{"compound": "Ag2CoAlS4", "space_group": "C2", "method": "hybrid DFT (HSE06)", "computed band gap [eV]": 0.00}
{"compound": "MgBi2Te4", "space_group": "R-3m", "system": "sheet, 2 layers", "method": "GAM", "computed band gap [eV]": 0.93}
{"compound": "HfZrS4", "space_group": "C2/c", "method": "LC-ωPBE", "computed band gap [eV]": 6.71}
{"compound": "Tl2CdGeSe4", "space_group": "I-42m", "method": "r2SCAN0", "computed band gap [eV]": 2.14, "experimental value": "band gap = 1.71 eV (tetragonal)"}